Computed values

HSE06 run on TcTi4La6Sb6SiO36 [P3, #143] finished: calculated E_gap = 3.39 eV
HSE06 run on ThAlNaO4 [Pnma, #62] finished: calculated E_gap = 5.23 eV
HSE06 run on Sr5Te2S3 [R-3m, #166] finished: calculated E_gap = 2.05 eV
HSE06 run on Pd3Cs2Se4 [Fmmm, #69] finished: calculated E_gap = 1.84 eV
HSE06 run on Nd2NI3 [C2/m, #12] (remark: 4f levels left out) finished: calculated E_gap = 2.03 eV
r2SCAN run on Pt5Pd [C2/m, #12] finished: calculated E_gap = 0.00 eV
HSE06 run on GeW18S35 [P3m1] finished: calculated E_gap = 0.43 eV
r2SCAN run on Cd2Cs2AsTeCl [I4mm, #107] finished: calculated E_gap = 1.86 eV
HSE06 run on AlY3O6 [R-3, #148] finished: calculated E_gap = 6.37 eV
HSE06 run on Na3SbO4 [P2/c] finished: calculated E_gap = 4.22 eV
r2SCAN run on Li2SiN2 [I-42d, #122] finished: calculated E_gap = 4.40 eV
HSE06 run on AlInMgP2Se [Pc, #7] finished: calculated E_gap = 2.64 eV
HSE06 run on V2Al3Pr3O12 [Ia-3d, #230] (remark: 4f levels left out) finished: calculated E_gap = 3.17 eV
HSE06 run on Pr7O8Te2 [I4mm, #107] (remark: 4f levels left out) finished: calculated E_gap = 0.00 eV
HSE06 run on Ga16PtNi7S32 [Cm, #8] finished: calculated E_gap = 1.26 eV
DD-r2SCANH run on Si7C7H9 [Cm, #8] finished: calculated E_gap = 4.52 eV